| Formula | Case | Theory | Remark | Result |
|---|---|---|---|---|
| α-cristobalite SiO2(101) with 4.9 single silanols per nm² | reaction O-V(NMe2)3* → O-VH(NMe2)2* + MeN=CH2 (β-hydride elimination; following O-H* + V(NMe2)4 → O-V(NMe2)3* + HNMe2; the grafted V is bonded to one O of the surface), 1.63 nm² cell | ωB97M-V//r2SCAN+rVV10 | not checked against measurements; the reference surface isn't in its lowest form | energy needed to release the adsorbed product into the gas phase 0.85 eV |
| germanium (100) surface in the 2×1 reconstruction with one hydrogen atom at each end of every dimer | etch step (*Ge)2(*GeH)Ge• + Cl2(g) → (*Ge)2(*GeH)GeCl + Cl(g) (the dangling bond taking Cl from Cl2), 1.28 nm² surface cell | HSE06-D3(BJ)//r2SCAN+rVV10 | not checked against measurements; other bonds change too | energy required to desorb the volatile reaction product 1.60 eV |